KNaCd2Sb2 (space group P-3m1), (11-20) facet, film thickness 7.2 Å by PBEsol+D3 -> ionization potential (IP) 3.97 eV
AgCuIn2Se4 (space group I-42m), (100) facet, film thickness 5.9 Å by HSEsol -> ionization potential (IP) 6.07 eV
ordered AlP0.8As0.2 (space group Cm), (010) facet, film thickness 5.8 Å by TM -> ionization potential (IP) 5.57 eV
In4AlP2As3 (space group Cm), (010) facet, film thickness 6.3 Å by HSE -> ionization potential (IP) 5.57 eV
AlSb (space group P4_2/mnm), (100) facet, film thickness 15.0 Å by HISS+SOC -> ionization potential (IP) 5.55 eV; vs experiment: AlSb (phase not stated): ionisation energy = 5.22 eV (photothreshold)
Hg3Se2Te (space group Cc), (010) facet, film thickness 20.0 Å by HSE -> ionization potential (IP) 5.46 eV
Ba2PbF6 (space group Immm), (100) facet, film thickness 6.4 Å by GGA-PBEsol -> ionization potential (IP) 5.72 eV
CdTe (space group Pnma), (001) surface, 7.7 Å film by TPSS (remark: doubtful: the cells may differ in a second way, such as a distortion that only some of them made, so their differences needn't come from the stated change) -> ionization potential (IP) 5.53 eV; vs experiment: CdTe (F-43m): ionisation energy = 5.9 eV (sum of gap and electron affinity)
CsBeBr3 (space group Cmc2_1), (010) facet, film thickness 7.1 Å by GGA-PBEsol -> ionization potential (IP) 6.32 eV
Mo2Se3Te, sheet by HSEsol (remark: doubtful) -> ionization potential (IP) 5.91 eV
YAlCO (space group R-3m), (11-20) facet, film thickness 8.6 Å by GGA-PBEsol -> ionization potential (IP) 3.37 eV
SrGaSiH (space group P3m1), (11-20) facet, film thickness 4.2 Å by GGA-PBEsol -> ionization potential (IP) 3.88 eV
Ga2PAs, (010) film, about 14 Å thick ({11-20} on the underlying hexagonal axes), with Sb for the outermost As by HISS -> ionization potential (IP) 5.41 eV
BiSbSTe2, nanosheet by GGA-PBEsol -> ionization potential (IP) 5.16 eV
InGa3N2As2 (space group Cm), (010) surface, 9.0 Å film by LDA -> ionization potential (IP) 4.69 eV
CaCu2GeSe4 (space group I-42m), (100) facet, film thickness 6.1 Å by r²SCAN -> ionization potential (IP) 4.93 eV
RbBiF6 (space group R-3), (11-20) facet, film thickness 15.7 Å by r2SCAN+SOC -> ionization potential (IP) 10.21 eV
KLuO2 (space group R-3m), (11-20) facet, film thickness 8.4 Å by GGA-PBEsol -> ionization potential (IP) 3.51 eV
Ge2Bi2S5 (space group P-3m1), sheet, 2 layers by HSE -> ionization potential (IP) 6.10 eV
NaO (space group Immm), (010) facet, film thickness 12.1 Å by MGGAC -> ionization potential (IP) 4.11 eV
KAuCdS2 (space group P2/c), (010) facet, film thickness 10.7 Å by HSE -> ionization potential (IP) 5.53 eV
ZrTiTe3 (space group P2_1/m), (010) facet, film thickness 7.6 Å by LDA -> ionization potential (IP) 4.76 eV
CdZn2Se3 (space group P2_1/m), nanosheet, 2L by rVV10 -> ionization potential (IP) 5.93 eV
CsKCd2Sb2 (space group P-3m1), (11-20) facet, film thickness 7.2 Å by TASK -> ionization potential (IP) 3.66 eV
ZrPbO4 (space group I4_1/a), (110) facet, film thickness 3.7 Å by WC -> ionization potential (IP) 6.52 eV
CoCl3 (space group P-31m), sheet, 3 layers by r²SCAN -> ionization potential (IP) 7.10 eV
SiTe (space group Cmc21), sheet, 2 layers by SCAN+rVV10 -> ionization potential (IP) 4.65 eV
KTlCl2 (space group Fm-3m), (110) surface, 5.3 Å film by GGA-PBEsol -> ionization potential (IP) 5.63 eV
K2HSBr (space group P2_1/m), (010) facet, film thickness 9.6 Å by GGA-PBEsol -> ionization potential (IP) 4.87 eV
Cd3Se2Te (space group Cc), (010) facet, film thickness 7.6 Å by HSE -> ionization potential (IP) 6.05 eV
CaPdSeO6 (space group P312), (11-20) facet, film thickness 10.0 Å by HSE -> ionization potential (IP) 7.42 eV
V2MoO6 (space group P4_2/mnm), (100) facet, film thickness 4.7 Å by r²SCAN -> ionization potential (IP) 5.46 eV